Within SCAN+rVV10, PdPtAl4 in P4/mmm is found to have an energy of mixing from PdAl2 and PtAl2 in the Fm-3m structure of 1.311 meV/atom.